Simulation summary

| formula | space group | functional | shear modulus [GPa] | Young's modulus [GPa] |
|---|---|---|---|---|
| Sc2SiTe | I41/amd | r²SCAN | 44 | 109 |
| BaIn2I6 | R3 | r2SCAN+rVV10 | 4 | 11 |